RPBE run on Cl diffusion along the Σ3(111)[1-10] symmetric tilt GB in fcc Cu (remark: the same calculation in r2SCAN missed its lab check) finished: energy of the segregated solute minus that at its most stable site in bulk Cu = 0.01 eV